ωB97M-V//ωB97X-D3(BJ) gives gaseous Au(NH3) (name: amminegold) an Au(6s) character of the hole left by vertical ionisation of 80 %, a N(2p) character of the hole left by vertical ionisation of 8 %, a fraction of the vertically ionized orbital outside the occupied free-atom shells of 4 % and a r_rms of the orbital vacated on vertical ionisation of 1.9 Å.